a-InGaZnO4 at a low density of 5.53 g/cm³, O atom (of a hydroxyl; neighbours Ga at 1.88 Å (which has 4 O), Zn at 2.09 Å (4 O), Zn at 2.12 Å (5 O); H at 0.976 Å; 0.98 Å from the defect) at interstitial H (charge +1; as a hydroxyl; nearest metals Ga at 2.3 Å, Zn at 2.6 Å, Zn at 2.7 Å, Ga at 2.9 Å and In at 3.1 Å) | DFT-r2SCAN (remark: not checked against measurements; a learned potential made the glass; without the cell's charged background, about 0.2 eV higher per unit of positive charge; with the core hole its sign may differ) | initial-state chemical shift of the O 1s binding energy from its mean in the defect-free film 1.78 eV | O 1s binding energy shift in the initial-state approximation, relative to the same atom without the defect 2.37 eV
a-InGaZnO (In:Ga:Zn = 3:1:2), O atom (bonded to 3 In and 1 Zn; 2.91 Å from the defect) at an O vacancy (charge 0; the missing O was bonded to 1 In, 1 Ga and 2 Zn; nearest metals Ga at 1.7 Å, In at 1.9 Å, Zn at 2.4 Å, Zn at 2.9 Å and Zn at 2.9 Å) | DFT-r2SCAN (remark: not checked against measurements; a learned potential made the glass; includes a lasting rearrangement of the glass; with the core hole its sign may differ) | initial-state chemical shift of the O 1s binding energy from its mean in the defect-free film -0.40 eV | O 1s binding energy shift in the initial-state approximation, relative to the same atom without the defect -0.36 eV
a-InGaZnO (In:Ga:Zn = 4:2:3), O atom (bonded to 2 In, 1 Ga and 1 Zn; 3.45 Å from the defect) at interstitial H (charge +1; as a hydroxyl; nearest metals Zn at 2.5 Å, Zn at 2.5 Å, In at 2.5 Å, Ga at 2.8 Å and Ga at 2.8 Å) | DFT-r2SCAN (remark: not checked against measurements; a learned potential made the glass; without the cell's charged background, about 0.2 eV higher per unit of positive charge; with the core hole its sign may differ) | initial-state chemical shift of the O 1s binding energy from its mean in the defect-free film -0.04 eV | O 1s binding energy shift in the initial-state approximation, relative to the same atom without the defect 0.09 eV
amorphous In-Zn oxide (In:Zn = 5:1), O atom (bonded to 4 In; to 3 In without the defect; 3.67 Å from the defect) at interstitial H (charge +1; as a hydroxyl; nearest metals Zn at 2.6 Å, In at 2.7 Å, Zn at 2.8 Å, In at 2.9 Å and In at 3.2 Å) | DFT-r2SCAN (remark: not checked against measurements; a learned potential made the glass; without the cell's charged background, about 0.2 eV higher per unit of positive charge; with the core hole its sign may differ) | initial-state chemical shift of the O 1s binding energy from its mean in the defect-free film -0.32 eV | O 1s binding energy shift in the initial-state approximation, relative to the same atom without the defect 0.14 eV
a-InGaZnO (In:Ga:Zn = 5:1:6), O atom (bonded to 2 In and 2 Zn; 3.80 Å from the defect) at an O vacancy holding two H (charge 0; as two H on metals; the missing O was bonded to 1 In and 3 Zn; nearest metals Zn at 1.9 Å, Zn at 1.9 Å, In at 2.1 Å, Zn at 2.2 Å and In at 3.6 Å) | DFT-r2SCAN (remark: not checked against measurements; a learned potential made the glass; with the core hole its sign may differ) | initial-state chemical shift of the O 1s binding energy from its mean in the defect-free film -0.26 eV | O 1s binding energy shift in the initial-state approximation, relative to the same atom without the defect 0.01 eV
a-InGaZnO (In:Ga:Zn = 1:2:1), O atom (bonded to 1 Ga and 2 Zn; to 1 In, 1 Ga and 1 Zn without the defect; 3.86 Å from the defect) at interstitial H (charge -1; as a hydroxyl; nearest metals In at 2.5 Å, In at 2.6 Å, In at 2.6 Å, Ga at 2.9 Å and In at 3.0 Å) | DFT-r2SCAN (remark: not checked against measurements; a learned potential made the glass; it may ionize in a larger cell; metals trap two of the electrons, and in HSE06 such forms are almost never as stable as charge +1; includes a lasting rearrangement of the glass; without the cell's charged background, about 0.2 eV higher per unit of positive charge; with the core hole its sign may differ) | initial-state chemical shift of the O 1s binding energy from its mean in the defect-free film -0.74 eV | O 1s binding energy shift in the initial-state approximation, relative to the same atom without the defect -0.20 eV
amorphous In-Ga-Zn oxide (In:Ga:Zn = 2:1:1), O atom (bonded to 2 In and 2 Zn; 3.87 Å from the defect) at interstitial H (charge +1; as a hydroxyl; nearest metals Zn at 2.4 Å, In at 2.6 Å, Zn at 2.6 Å, Ga at 2.7 Å and In at 2.8 Å) | DFT-r2SCAN (remark: not checked against measurements; a learned potential made the glass; includes a lasting rearrangement of the glass; without the cell's charged background, about 0.2 eV higher per unit of positive charge; with the core hole its sign may differ) | initial-state chemical shift of the O 1s binding energy from its mean in the defect-free film -0.35 eV | O 1s binding energy shift in the initial-state approximation, relative to the same atom without the defect -0.12 eV
a-InGaZnO (In:Ga:Zn = 2:1:2), O atom (bonded to 2 In and 2 Ga; 2.88 Å from the defect) at an O vacancy holding one H (charge +1; as H on metal; the missing O was bonded to 1 In, 1 Ga and 2 Zn; nearest metals Zn at 2.0 Å, Zn at 2.0 Å, Ga at 2.2 Å, In at 2.9 Å and Zn at 3.1 Å) | DFT-r2SCAN (remark: not checked against measurements; a learned potential made the glass; includes a lasting rearrangement of the glass; without the cell's charged background, about 0.2 eV higher per unit of positive charge; with the core hole its sign may differ) | initial-state chemical shift of the O 1s binding energy from its mean in the defect-free film 0.15 eV | O 1s binding energy shift in the initial-state approximation, relative to the same atom without the defect 0.06 eV
a-InGaZnO (In:Ga:Zn = 2:2:1), O atom (bonded to 2 In and 1 Ga; 2.55 Å from the defect) at interstitial H (charge -1; as H on metal; nearest metals Ga at 1.8 Å, In at 1.9 Å, Ga at 2.8 Å, In at 3.1 Å and In at 3.3 Å) | DFT-r2SCAN (remark: not checked against measurements; a learned potential made the glass; usually not the lowest form at this charge; without the cell's charged background, about 0.2 eV higher per unit of positive charge; with the core hole its sign may differ) | initial-state chemical shift of the O 1s binding energy from its mean in the defect-free film -0.07 eV | O 1s binding energy shift in the initial-state approximation, relative to the same atom without the defect -0.29 eV
amorphous In-Zn oxide (In:Zn = 1:3), O atom (bonded to 3 In and 1 Zn; 3.89 Å from the defect) at an O vacancy holding one H (charge +1; as H on metal; the missing O was bonded to 2 In and 2 Zn; nearest metals Zn at 1.8 Å, In at 2.2 Å, In at 2.4 Å, Zn at 2.6 Å and Zn at 3.0 Å) | DFT-r2SCAN (remark: not checked against measurements; a learned potential made the glass; without the cell's charged background, about 0.2 eV higher per unit of positive charge; with the core hole its sign may differ) | initial-state chemical shift of the O 1s binding energy from its mean in the defect-free film -0.33 eV | O 1s binding energy shift in the initial-state approximation, relative to the same atom without the defect 0.04 eV